crystal & system & functional & remark & result \\
\hline
single Mg adatom at a densely packed step edge of Cu(100) & - & transition-state theory on r2SCAN+rVV10 & this method missed its lab check on barriers & step-edge diffusion hop rate per path along the lower side of the step at 25 °C 1.3e+09 s⁻¹; step-edge diffusion hop rate per path along the lower side of the step at 100 °C 6.3e+09 s⁻¹; step-edge diffusion hop rate per path along the lower side of the step at 250 °C 3.9e+10 s⁻¹; step-edge diffusion hop rate per path along the lower side of the step at 400 °C 1.1e+11 s⁻¹ \\
(01-12) surface of α-AlF3 at its pentacoordinate site & ligand transfer F* + NbCl5 → Cl* + NbFCl4, which hands Cl to a top Al atom (originally bonded to 5 F), surface unit cell of 1.92 nm² & ωB97M-V//r2SCAN+rVV10 & not checked against measurements; the ligand ends on another atom & reaction energy from the deepest bound state found to the separated products 2.17 eV \\